## S2Zr, atomically thin sheet, +4.8% in-plane uniaxial strain perpendicular to the shortest lattice vector
DFT-LDA results
ionization energy: 6.36 eV

## Sb2SeTe2, atomically thin sheet, ε = +3% along the shortest lattice translation, zero transverse strain
DFT (PBE) results
ionization energy: 5.08 eV